Calculated properties

At the r²SCAN level, ordered Hf0.5Zr0.5O2 in I-4m2 shows an energy relative to the C2/m ordering with 25% unlike pairs of -1.483 meV per atom.